First-principles data

With r²SCAN, we obtain for orthorhombic Zr$_{3}$N$_{2}$ in Pnma, No. 62 a magnetic moment per atom of 0.00 μ_B/atom.
With GGA-PBEsol, we obtain for the (103) tetragonal YCo$_{2}$B$_{2}$ surface in I4/mmm, No. 139 (non-spin-polarized) an E$_{vac}$ − E$_{F}$ of 3.96 eV.
With Boltzmann transport at a constant relaxation time (r2SCAN's bands fitted to HSE06's, with spin-orbit coupling), we obtain for K3SbSe3 in P213 (temperature: 600, bands: hse06, doping: 21) a Seebeck coefficient at 600 K and an electron concentration of 10²¹ cm⁻³ in the constant relaxation time approximation of -162 μV/K, a conductivity mass for n-type doping of 10²¹ cm⁻³ at 600 K of 5.42 m₀, a Fermi surface complexity factor at an electron concentration of 10²¹ cm⁻³ and 600 K of 0.5, a peak thermoelectric power factor (PF) for electrons at 600 K with a constant relaxation time of 10 fs of 14.0 μW/(cm K²), a (S²σ)_max for electron doping along the highest-PF axis (CRTA, τ = 10 fs, T = 600 K) of 14.0 μW/(cm K²) and an n-type power factor anisotropy at 600 K (best-axis peak over worst-axis value at the same doping) of 1.0.
Calculations on the (001) anti-Ruddlesden-Popper Ba$_{4}$Bi$_{2}$O surface with r2SCAN+rVV10 yield a γ$_{surf}$ of 0.40 J m-2.
Calculations on the (10$\bar{1}$4) rhombohedral PbSnS$_{2}$ surface in R$\bar{3}$m, No. 166 with r²SCAN yield a γ$_{surf}$ of 0.18 J m-2.
With r2SCAN+rVV10, we obtain for hexagonal CsZnSb in P6$_{3}$/mmc, No. 194 a crystal density of 4.97 g/cm3, an energy relative to the most stable decomposition products of -80 meV per atom and a cohesive energy (E$_{coh}$) of 2.26 eV/atom.
Calculations on the (0001) hexagonal hafnium diboride surface with r²SCAN yield a γ$_{surf}$ of 4.13 J m-2.
With r2SCAN+rVV10, we obtain for rhombohedral NaMgPdAgBiSb in R3m, No. 160 a calculated energy band gap of 0.00 eV.
Calculations on the (110) tetragonal Dy$_{2}$LuPbB surface in P4/mmm, No. 123 with r²SCAN yield an E$_{vac}$ − E$_{F}$ of 2.42 eV.
Calculations on monoclinic K$_{2}$AuAl$_{3}$Te$_{6}$ in C2/c, No. 15 with HSE yield a calculated minimum direct band gap of 2.43 eV.
With r2SCAN's bands fitted to HSE06's (with spin-orbit coupling), we obtain for SrGe2As2 in P42mc (temperature: 300, bands: hse06, carriers: holes, doping: 19) an electronic band gap used (HSE06 hybrid functional, spin-orbit effects included) of 0.53 eV.
With r²SCAN, we obtain for orthorhombic YBiAl$_{2}$O$_{6}$ in Pmc2$_{1}$, No. 26 an average volume per atom of 10.5 Å³/atom.